Computed values

| crystal | symmetry | case | theory | remark | result |
|---|---|---|---|---|---|
| beta-Si3N4 | P6_3/m | nitrogen vacancy, 3-fold Si-coordinated N site, mean distance 1.73 Å, total magnetic moment 0 μB for q = +1 and 1 μB for q = 0 | HISS | such values missed their lab check | lattice relaxation energy in charge state +1, starting from the relaxed structure of charge state 0 1.09 eV; Huang–Rhys factor S for relaxation in charge state +1 from the geometry of charge state 0 27; effective phonon energy at charge +1, +1/0 configuration coordinate 36 meV; lattice relaxation energy in charge state 0, starting from the relaxed structure of charge state +1 1.24 eV; Huang–Rhys factor S for relaxation in charge state 0 from the geometry of charge state +1 26; effective phonon energy at charge 0, +1/0 configuration coordinate 42 meV |
| substitutional F at the O site in a-InGaZnO with In:Ga:Zn = 2:2:1 | - | relative to half a molecule each of F2 and O2, electron chemical potential at the CBM, O site originally bonded to In at 2.05, 2.07 and 2.14 Å | DD-PBE0 | a learned potential made the glass; not checked against measurements; one site in one model; includes a lasting rearrangement of the glass | formation energy at charge -1 0.29 eV |
| bare TiN(100) | - | surface Ti atom (bonded to 5 N, and to O of the adsorbate; level with the adsorbate-free surface's top heavy atom; one of 2 alike) beside reacted tBuCOOH (split into C5H9O2 (on Ti) and H (on Ti)), coverage 0.86 per nm² | r²SCAN+rVV10 | other products may be lower | minimum Ti–N bond length 2.12 Å; longest Ti–N bond 2.13 Å; d(Ti–O_ads) 2.06 Å |
| an isolated pair of neutral In and Re atoms | - | lowest electronic state found, classical scattering by the repulsive part of the potential, by centre-of-mass energy | scalar-relativistic MP2 | not checked against measurements | momentum transfer cross-section σmt at a collision energy of 100 eV 5.55 Å² |
| gaseous InH2(OH2) | - | name: aquadihydridoindium | PBE0-D3(BJ)//ωB97X-D3(BJ) | not checked against measurements | vertical IE 6.97 eV; AIE 5.80 eV; vertical electron affinity (VEA) 0.44 eV; EA_ad (anion is a loosely bound fragment complex) 1.53 eV; vertical electron detachment energy of the weakly bound anionic fragment complex 2.18 eV |
| an isolated pair of neutral K and Ir atoms | - | lowest electronic state found, relative to the separate atoms | scalar-relativistic MP2 | not checked against measurements; lacks spin-orbit coupling, which matters here | interaction energy at a separation of 1 Å 137.3 eV; interaction energy at a separation of 1.1 Å 85.25 eV; interaction energy at a separation of 1.2 Å 53.15 eV; interaction energy at a separation of 1.3 Å 32.74 eV; interaction energy at a separation of 1.4 Å 19.62 eV; interaction energy at a separation of 1.8 Å 1.181 eV |
| an isolated pair of neutral O and Ba atoms | - | lowest electronic state found, relative to the separate atoms | scalar-relativistic LDA | not checked against measurements | interaction energy at a separation of 0.2 Å 8048.0 eV; interaction energy at a separation of 0.25 Å 4948.2 eV; interaction energy at a separation of 0.3 Å 3266.2 eV; interaction energy at a separation of 0.35 Å 2273.1 eV; interaction energy at a separation of 0.4 Å 1623.8 eV; interaction energy at a separation of 0.45 Å 1173.4 eV |
| Sn3 supported on H-capped Si(111), with a single H atom per top-layer Si atom | - | prior to any reaction with the substrate | rev-vdW-DF2 | the same calculation in r2SCAN+rVV10 missed its lab check; rests on an intact structure that is metastable against reacting with the surface | energy of the heaped or upright form less the flat-lying form -0.39 eV |
| SiMe3Cl adsorbed on amorphous SiO2 with 4.1 OH per nm² | - | intact molecule, surface coverage 0.69 nm^-2 | CCSD(T)-corrected RPA+rSE//r²SCAN+rVV10 | not checked against measurements; one small patch, and a learned potential made the glass; the surface is metastable, as it has a lower form | adsorption energy, negative when adsorption is favourable -0.74 eV |
| 4H-SiC | P63mc | F on C's site next to interstitial O, 4H polytype, charge +1, Cs symmetry | r2SCAN meta-GGA | - | mean separation of the defect's oxygen atom from 2 neighbouring silicon atoms 1.636 Å; mean separation of the defect's fluorine atom from 2 neighbouring silicon atoms 1.747 Å; total spin moment m_spin 0 Bohr magnetons |
| gaseous BiF4⁻ | - | singlet, anion of: bismuth tetrafluoride | ωB97X-D3(BJ) | - | stockholder (Hirshfeld) charge on Bi 0.59 e; least positive fluorine partial atomic charge (Hirshfeld) -0.46 e; most positive Hirshfeld charge on a single F atom -0.34 e |
| amorphous Al2O3 surface model (OH coverage = 7.2 nm⁻²) | - | band of the Al-O stretch of OH bonded to Al (mixed with the bend of OH bonded to Al; the 3rd highest in wavenumber of 3 such; one mode per cell), in-plane cell area of 1.1 nm² | rev-vdW-DF2 | one small patch, and a learned potential made the glass | average length of the stretching bonds 1.812 Å |
| wurtzite GaN doped with 16.7% Gd on the cation sites | - | (0001) film, +3% epitaxial strain, one Ga40Gd8N48 SQS supercell, single-domain state | DFT (PBEsol) | the same calculation in r2SCAN+rVV10 missed its lab check | piezoelectric modulus d33,f of a laterally clamped film along the surface normal 7.50 pm/V |
| dissociation of adsorbed SiC into C* and Si* on Ru(10-15) | - | - | rev-vdW-DF2 | not checked against measurements | surface reaction energy ΔE, each adsorbate in its own cell -0.95 eV |
| a-InGaZnO4 | - | Ga atom (bonded to 4 O at 1.82 to 1.89 Å), pristine, quenched model 7 | r²SCAN with semicore states | such values missed their lab check; a learned potential made the glass; the sign means little, as η is near 1 | ⁷¹Ga NMR quadrupolar coupling parameter C_Q 10.3 MHz |
| elementary step H2* + Br* → HBr* + H* on Mo3Si(110) with Si termination | - | - | harmonic transition-state theory on RPBE//rev-vdW-DF2 | - | lg(kf/s⁻¹) at 200 °C, site-normalised, unit coverages 1.2; lg(kf/s⁻¹) at 300 °C, site-normalised, unit coverages 3.4; lg(kf/s⁻¹) at 400 °C, site-normalised, unit coverages 4.9; log10 of the reverse rate coefficient in s⁻¹ per surface site at 300 °C, for unit coverages of the reacting species 13.1 |